Formula, Symmetry, System, Theory, Remark, Result
chromium at the coincidence-lattice interface of ruthenium (0001) with the titanium-terminated (111) face of TiN, -, "1.01 nm² of interface per solute atom, surface cell ratio 16:13, relative rotation 13.9°, residual TiN strain 0.3% / 0.3%", r²SCAN, "this method missed its lab check; an idealized interface, with no sites tried inside the TiN; the conductor would break within itself first", "effect of solute on work of separation, per solute atom, Rice-Wang (positive = cohesion-enhancing, negative = embrittling), TiN-side fracture surface carrying the solute 0.54 eV; solute-induced change in the work of separation per unit area, with the solute left on the TiN fracture surface 0.09 J/m^2"
"diamond(111) fully terminated by H, one H per top-layer C atom", -, "ordered monolayer of the alkene C12H7F17 (C-H* + R-CH=CH2 → C-CH2CH2R*, R = 1H,1H,2H,2H-perfluorodecyl), packing density 3.04 molecules/nm², 1 per supercell", BEEF-vdW on rev-vdW-DF2 geometries, not checked against measurements, SAM formation energy per molecule vs the unfunctionalized surface and gas-phase precursor (negative if exothermic) -0.73 eV
interstitial O near the interface of HfO2/SiO2 on Si(110), -, "0.4 Å into the Si from interface 1, the upper (110) face of Si against SiO2, bonded to 2 Si at charge 0, bonded to 2 Si at charge -2", HSE, one site in one model; one charge is only metastable; its depth differs with its charge; this method missed its lab check; includes rebonding, ΔQ between the relaxed geometries of charge states 0 and -2 20.6 amu^½ Å
H_fcc/Ru(0001) at θ_H = 1, -, "C atom (bonded to 3 H and N; one of 6 alike) of intact adsorbed Al(NMe2)3, adsorbate coverage of 0.99 per nm²", r²SCAN on r²SCAN+rVV10 geometries, a bond of the surface opens, ground-state Bader charge of C 0.29 e; Bader charge of C with the core hole (hole charge included) -0.79 e; extra electrons in the adsorbate's Bader volumes with the core hole relative to the ground state (overestimate of charge transfer) 0.48; CLS_max − CLS_min for C 1s over like atoms (initial state) 0.51 eV
Ir, #225, Ar_i migration, r²SCAN + harmonic transition-state theory, "not checked against measurements; the small cell strains the interstitial, raising its energy; the small cell strains the saddle, raising its energy; most of the impurity would be trapped at vacancies, so a measured diffusivity would be lower", "log₁₀ D (D in m²/s) at 100 °C -21.2; log₁₀ D (D in m²/s) at 400 °C -14.5; log₁₀ D (D in m²/s) at 800 °C -11.3; effective activation energy of diffusivity, −kB d(ln D)/d(1/T), at 400 °C 1.12 eV; log₁₀ of the diffusivity prefactor in m²/s at 400 °C -6.0"
clean Pt(111) surface, -, "surface Pt atom (bonded to 9 Pt, and to C and 2 Co of the adsorbate; 0.2 Å above the adsorbate-free surface's top heavy atom) beside the adsorbed product of the step CCTBA → CO* + C11H10Co2O5* (CCTBA dissociates at its Co-C bond), adsorbate coverage of 0.94 per nm²", r²SCAN ΔSCF on r²SCAN+rVV10 geometries, "its lab check passed, but had no case like this; the program warned about the relaxation's electronic state; the product may have lower forms", "binding energy of the Pt 4f7/2 photoemission line (zero at the Fermi level, calibrated using one measured line) 71.69 eV; Pt 4f7/2 binding energy shift relative to the substrate peak 0.62 eV; Pt 4f7/2 initial-state shift vs. the substrate line 0.32 eV; final-state term of ΔEB(Pt 4f7/2) relative to the substrate peak 0.30 eV"
a shorted capacitor of wurtzite Al0.67Sc0.33N (0001) between Mo(110) electrodes, -, "8 cation planes thick, ordered alloy with zigzag chains of the rarer cation, bcc Mo strained to fit the film, single domain, with 1/3 O added for each outermost cation at its top interface, polarized away from the top interface, planes counted from the interface that the polarization points away from", r²SCAN+rVV10, not checked against measurements; an interface reacted, N(EF) in cation plane 7 0.011 per eV per cation; N(EF) in cation plane 8 0.052 per eV per cation
α-quartz SiO2, #154, "Ga_Si-S_O complex, lowest-energy structure taken separately for each charge", HSE, not checked against measurements, relaxation volume in charge state 0 23.3 Å3
"SiH3N(CH3)2(ads) → N(CH3)2(ads) + SiH3(ads) on NbSi2(10-12) (Si termination, I precoverage 5.2 nm⁻²)", -, surface cell area 1.53 nm², rev-vdW-DF2, "the layer rearranges into a higher form than its reference, and a lower one may exist; further bonds break past the saddle", nitrogen-silicon distance in the activated complex (bond being broken) 2.47 Å; magnitude of the imaginary frequency at the transition state in the rigid-slab approximation 65 cm^-1; total net Bader charge of the adsorbed species in the TS geometry -1.00 e; ΔZPE‡ (forward) -0.10 eV
"SiH2Cl2 on cubic (zinc-blende) ZnS(110) precovered with one H2S per top Zn site, of which one third is dissociated as SH + H", -, molecularly adsorbed at 0.82 per nm², r²SCAN+rVV10, -, "Bader charge on the adsorbate (net, positive for electron loss) -0.02 e; vacuum energy level shift on adsorption 0.14 eV"
C2H5* → CH3CH* + H* on θ-CuAl2(101) (Al/Cu-terminated), -, -, rev-vdW-DF2, not checked against measurements, "reaction energy E_rxn, non-interacting separate adsorbates 0.55 eV"
the transition state of the gas-phase protolysis HfI4 + (CH3)2NNH2 → Hf(CH3N(CH3)NH)I3 + HI, -, "singlet path, step 1 of 2", ωB97X-D3(BJ), -, r_Hf–I (bond cleaved in the reaction) 4.27 Å; bond order (Mayer) of the Hf–I bond broken on going from reactants to products 0.12; r_H–N (bond cleaved in the reaction) 1.09 Å; bond order (Mayer) of the H–N bond broken on going from reactants to products 0.74; r(Hf–N) for the bond made in the reaction 2.21 Å; Hf-N MBO (bond formed on reaction) 1.07
Ag, Fm-3m, Pb on Ag's site at the coherent twin boundary on (111), r²SCAN (VASP), this method missed its lab check, "change in fault energy per 1% of sites, estimated for a dilute random solid solution -0.7 mJ/m²"
cobalt silicide CoSi2, #225, "Ga diffusion by exchange with a vacancy, substituting for Si, as a complex with a vacant Si site", r²SCAN, a structure wasn't relaxed in its final electronic state, Bader charge of Ga in the lowest-energy configuration 0.49 e; μ(Ga) in the lowest-energy state 0 μ_B; defect relaxation volume in the ground state -2.6 Å3; shortest Ga-Co distance in the lowest-energy state 2.39 Å; shortest Ga-Si distance in the lowest-energy state 2.60 Å
isolated Sb adatom at the B-type step (triangular microfacet) on Zn(0001), -, -, r²SCAN+rVV10, this method missed its lab check on barriers, upper-terrace diffusion barrier (hopping) 0.077 eV
clean Si(100)-p(2×2) surface with asymmetric dimers, -, "C atom (in C6H18N3Ti; bonded to 3 H and N; C-N 1.48 Å) of the adsorbed product of the step Ti(NMe2)4 → Ti(NMe2)3* + NMe2*, adsorbate coverage of 0.85 per nm²", r²SCAN ΔSCF on r²SCAN+rVV10 geometries, not checked against measurements; the product may have lower forms, "ΔBE(C 1s) referenced to C with 3 H neighbors and one N neighbor in gaseous Ti(NMe2)4, 8-atom average 0.46 eV; initial-state part of the C 1s shift (relative to C bonded to 3 H and N in gaseous Ti(NMe2)4, a mean over 8 such atoms) 2.30 eV; final-state (screening) part of the C 1s shift (relative to C bonded to 3 H and N in gaseous Ti(NMe2)4, a mean over 8 such atoms) -1.84 eV"
gaseous BH(NMe2)2, -, name: bis(dimethylamino)borane, G0W0@ωB97X-D3(BJ)//ωB97X-D3(BJ), not checked against measurements, "binding energy of occupied level 12 counted down from the HOMO, degenerate levels counted once 20.4 eV; binding energy of occupied level 13 counted down from the HOMO, degenerate levels counted once 21.3 eV; binding energy of occupied level 14 counted down from the HOMO, degenerate levels counted once 22.9 eV; binding energy of occupied level 15 counted down from the HOMO, degenerate levels counted once 27.8 eV"
titanium aluminum nitride TiAlN2, #141, "Ir diffusion by exchange with a vacancy, atomically ordered alloy, impurity substituting for nitrogen and paired with a vacant nitrogen site", optB86b-vdW on r²SCAN geometries, not checked against measurements; activation energies built on it missed their lab check, "migration energy for three-dimensional diffusion 3.60 eV; maximum saddle-point energy of the dopant-moving jumps, with the lowest dopant–vacancy pair as zero 1.16 eV"
quartz-type GeO2, -, "N_O-N_O complex, lowest-energy structure taken separately for each charge", DD-r²SCAN, the supercell may bias an open shell's anisotropy; not checked against measurements, "strain derivative of the defect formation energy, dE_f/dε, for biaxial tension in the (001) plane, q = +1, EF at the VBM 122 meV/%; lowest slope of formation energy vs. tensile strain among defect orientations, uniaxial stress along [100], charge +1, Fermi level at the valence band maximum -16 meV/%; maximum strain derivative of the defect formation energy over orientations, uniaxial tension along [100], charge state +1, Fermi level at the VBM 115 meV/%"
one H atom on freestanding graphene with an SW defect, -, -, HSE06-D3(BJ) on r²SCAN+rVV10 geometries, "r2SCAN+rVV10 missed the one such barrier measured; bonds of the sheet break open; the atom probably desorbs more easily than it passes; partly strain, at r2SCAN+rVV10's lattice constant", penetration barrier through the sheet from the landing site 2.99 eV
NiAl, Pm-3m, "He trapped at a vacancy of Ni, He next to 8 Al and 6 Ni", r²SCAN, -, Bader charge on He -0.15 e; Bader atomic volume of helium 5.2 Å3
Si vacancy near the Si2N2O/Si(001) interface, -, "5.0 Å on the Si side of interface 2, site bonded to 4 Si atoms", HSE, one site in one model, "spin-only total magnetic moment of the supercell, charge state -1 1 μ_B; shortest Si···Si separation across the vacancy, charge state -1 2.60 Å; largest atomic Hirshfeld spin population, on Si, charge state -1 0.23 μ_B"
baddeleyite (ZrO2), -, "Hf_Zr-Nb_Zr complex, charge -1, spin 1, about C1 symmetry, nucleus: Nb with 7 O at 2.11 to 2.28 Å, part of the defect and with the most spin", PBEsol on HSE06 geometries, "not checked against measurements; the sign means little, as η is near 1", ⁹³Nb quadrupolar coupling constant (CQ) 38.3 MHz
single Cl atom inserted into amorphous Ir45Ta55, -, "in one cell, at the highest saddle of the easiest endless path, with nearby atoms Ta 2.35, Ir 2.38, Ta 2.38, Ta 2.39, Ir 2.50, Ta 2.91 Å away", r²SCAN, a learned potential made the glass, Bader charge on Cl -0.86 e; Cl partial volume (approx.) 16.6 Å3; maximum atomic displacement in the host (occurring for Ta) 0.51 Å